First-principles data

1. low-density non-crystalline InGaZnO4 (mass density 5.24 g/cm³), H atom (neighbours Ga at 1.58 Å (which has 3 O); nearest O at 2.77 and 2.84 Å) at an O vacancy holding one H (charge +1; as H on metal; the missing O was bonded to 1 In, 1 Ga and 1 Zn; nearest metals Ga at 1.5 Å, Zn at 2.4 Å, In at 3.3 Å, Zn at 3.4 Å and Zn at 3.4 Å): LAK on r2SCAN geometries (remark: such values missed their lab check, which had only other elements; a learned potential made the glass) quadrupole coupling C_Q of ²H 0.071 MHz, field-gradient asymmetry η 0.11